DFT results

Calculations on trigonal Cr4Zn2CAs (No. 164) with AM05 yield a net magnetization of 0.0 μ_B/atom.

Calculations on monoclinic MnCoPtAu6 (No. 8) with PBEsol yield a net magnetization of 0.7 μ_B/atom.